Calculated properties

DFT-HSE06 gives MgZrO3 in R-3 a mean atomic volume of 12 Å³/atom. r2SCAN+D3(BJ) predicts that BiSb2GaTe6 in P1 has an a-axis length of 4.291 Å, a b of 7.256 Å and a c lattice constant of 10.84 Å. DFT-r2SCAN gives Mg substituting for Sc (Mg$_{Sc}$) (site 2 of 2) in O$_{6}$PbSc$_{2}$Zr in R3, #146 (1/8 substitution) an a-axis length of 5.551 Å, a c lattice constant of 14.57 Å, a ⟨d⟩ from the doped site to its 6 NNs of 2.156 Å and a change in average atomic volume of -0.826 %. DFT-r2SCAN predicts that neutral S on the Se site (S$_{Se}$) (site 2 of 3) in S$_{2}$Se$_{6}$TaW$_{3}$ in P-6m2, #187 (periodic cell with 48 atoms) has a D(E) averaged from about 0.4 eV below to about 0.4 eV above E$_{F}$ of 0.171 states/eV per atom. DFT-r2SCAN predicts that Ge substituting for Pb (Ge$_{Pb}$) (site 4 of 4) in Pb$_{4}$S$_{3}$Se$_{2}$Sn in Imm2, #44 (1/12 substitution) has an energy of substitution of 1.2 eV. DFT-PBEsol predicts that NOTi$_{4}$ in I4$_{1}$md, #109 (remark: without LO-TO splitting) has a highest-frequency Γ mode without LO–TO splitting of 625 cm-1. MACE-MPA-0+D3(BJ) (machine-learned potential) predicts that Ga$_{2}$MgTe$_{4}$ in C2, #5 has a mean atomic volume of 32 Å³/atom. optB88-vdW gives the (110) surface of Cd2SPo in I-42d (8.9 Å film) an IP of 5.3 eV. DFT-HSE06 predicts that the Fe$_{2}$NiPt(11-20) surface in R-3m, #166 (3.9 Å thick film) has a D(E) averaged from about 0.2 eV below to about 0.2 eV above E$_{F}$ of 0.283 states/eV per atom, a degree of spin polarisation around E$_{F}$ of -13.99 % and a max. atomic spin moment m$_{s}$ of 3.348 μ_B. PBEsol+SOC predicts that the CuMnSrTe$_{3}$(010) surface in P2$_{1}$/m, #11 (4.1 Å thick film) has an electron affinity (EA) of 4.8 eV. DFT-PBEsol gives F$_{6}$Ge$_{2}$Pb in C2/m, #12 (remark: without LO-TO splitting) a highest-frequency Γ mode without LO–TO splitting of 517 cm-1. optB88-vdW gives CuMo$_{2}$Ru in P4mm, #99 (remark: doubtful: it includes the strain energy of another functional's geometry) a formation energy from the elements of 0.2 eV per atom. DFT-PBEsol predicts that Zr substituting for Ti (Zr$_{Ti}$) (site 4 of 4) in HfN$_{6}$NbTi$_{4}$ in Pm, #6 (1/8 substitution) has a D(E) averaged from about 0.4 eV below to about 0.4 eV above E$_{F}$ of 0.386 states/eV per atom. DFT-HSE06 gives LiAgMoO4 in I-4 a formation energy from the elements of -1.7 eV per atom. DFT-HSE06 gives the (10-10) surface of Hf2Ni4ZnGa in P-3m1 (10.5 Å film) a work function Φ of 3.8 eV. optPBE-vdW predicts that a neutral Cu-site vacancy (V$_{Cu}$) (next to 1 Au, 1 In and 6 Sn) in Au$_{2}$Cu$_{3}$InSn$_{6}$ in R-3, #148 (periodic cell with 24 atoms) has a D(E) averaged from about 0.4 eV below to about 0.4 eV above E$_{F}$ of 0.404 states/eV per atom. SevenNet-l3i5 (machine-learned potential) gives Hf$_{3}$N$_{4}$Zr$_{2}$ in C2/m, #12 a mean atomic volume of 13 Å³/atom. DFT (LDA) predicts that an isolated sheet of SeSn$_{2}$Te$_{2}$ in R-3m, #166 (1L) (remark: doubtful: the k-mesh, or the interpolation on it, may be too coarse) has a D(E) averaged from about 0.2 eV below to about 0.2 eV above E$_{F}$ of 0.452 states/eV per atom. mBEEF predicts that the CdHK$_{2}$Sb(010) surface in P2$_{1}$/m, #11 (7.2 Å thick film) (remark: doubtful: it includes the strain energy of another functional's geometry) has a surface energy of 0.3 J m-2. DFT-HSE06 gives the AgAlZr(11-20) surface in P6$_{3}$/mmc, #194 (9.1 Å thick film) a work function Φ of 4.3 eV. DFT-HSE06 gives the (100) surface of CaTl2Br4 in C2/m (18.3 Å film) an electron affinity (EA) of 2.5 eV. DFT (LDA) predicts that the Ag$_{3}$AuSe$_{2}$(10-10) surface in R32, #155 (8.4 Å thick film) (remark: doubtful: it includes the strain energy of another functional's geometry) has a surface energy of 0.4 J m-2. DFT-PBEsol predicts that the AsSc$_{2}$Se(11-20) surface in R-3m, #166 (3.8 Å thick film) has a surface energy of 1.1 J m-2. DFT-PBEsol gives Ba8Cu5AuZn2 in Fmm2 a D(E) averaged from about 0.4 eV below to about 0.4 eV above E$_{F}$ of 0.766 states/eV per atom and a mixing energy relative to Ba$_{4}$Au$_{3}$Zn and Ba$_{4}$Cu$_{3}$Zn in the Pmm2 structure of 0.217 meV per atom.